First-principles data

| crystal | system | method | remark | ΔE_ads relative to the clean surface (positive = weaker adsorption) [eV] |
|---|---|---|---|---|
| COOH adsorbed on the Ir(111) surface with 1.2 preadsorbed EtCp ligands per nm² | surface cell area 1.61 nm² | rev-vdW-DF2 | this method missed its lab check on clean surfaces; the clean surface's cell may differ in width | -0.08 |
| RuO(CH2CHCHCH2) on the (10-15) surface of ruthenium precovered with 8.9 oxygen atoms per nm² | surface cell area 1.35 nm² | r²SCAN+rVV10//rev-vdW-DF2 | the same calculation in rev-vdW-DF2 missed its lab check on clean surfaces; the layer rearranges into a higher form than its reference, and a lower one may exist; a bond is so stretched that an adsorbate may be little more than its pieces; the search may have missed a lower arrangement of the layer | 2.45 |
| MeCp-precovered Rh(111) (1.9 ligands/nm²) with adsorbed CH3CH2O | surface cell area 1.57 nm² | optB88-vdW//rev-vdW-DF2 | the same calculation in rev-vdW-DF2 missed its lab check on clean surfaces; the clean surface's cell may differ in width | 0.13 |